Computed values

amorphous Ga-Zn-O with Ga:Zn = 2:1, Ga atom (bonded to 4 O; 3.07 Å from the defect) at interstitial H (charge -1; as a hydroxyl; nearest metals Ga at 2.4 Å, Ga at 2.4 Å, Ga at 2.7 Å, Zn at 2.8 Å and Ga at 3.1 Å) by LAK on r2SCAN geometries (remark: such values missed their lab check; a learned potential made the glass; metals trap two of the electrons; includes a lasting rearrangement of the glass) → quadrupole coupling C_Q of ⁷¹Ga -7.2 MHz
Ga₂O₃ with an amorphous structure, Ga atom (bonded to 5 O; 3.78 Å from the defect) at interstitial H (charge -1; as a hydroxyl; nearest metals Ga at 2.4 Å, Ga at 2.5 Å, Ga at 2.7 Å, Ga at 2.7 Å and Ga at 2.8 Å) by LAK on r2SCAN geometries (remark: such values missed their lab check; a learned potential made the glass; metals trap two of the electrons; the sign means little, as η is near 1) → quadrupole coupling C_Q of ⁷¹Ga -22.0 MHz
amorphous In-Ga-O with In:Ga = 1:5, Ga atom (bonded to 5 O; 3.93 Å from the defect) at an O vacancy holding two H (charge 0; as two H on metals; the missing O was bonded to 1 In and 2 Ga; nearest metals Ga at 1.6 Å, Ga at 2.1 Å, In at 2.4 Å, Ga at 3.2 Å and Ga at 3.6 Å) by r²SCAN (remark: such values missed their lab check; a learned potential made the glass) → quadrupole coupling C_Q of ⁷¹Ga 8.5 MHz, field-gradient asymmetry η 0.70
amorphous Ga-Zn-O with Ga:Zn = 5:1, Ga atom (with a share of the trapped electrons; neighbours O at 1.89, 1.93 and 1.96 Å; H at 2.13 Å; nearest metal Ga at 2.51 Å; 1.59 Å from the defect) at an O vacancy holding one H (charge -1; as H on metal; the missing O was bonded to 3 Ga; nearest metals Ga at 1.6 Å, Ga at 2.1 Å, Ga at 2.2 Å, Zn at 3.2 Å and Ga at 3.6 Å) by HSE06 on r2SCAN geometries (remark: such values missed their lab check; a learned potential made the glass; metals trap two of the electrons) → quadrupole coupling C_Q of ⁷¹Ga -21.7 MHz, field-gradient asymmetry η 0.68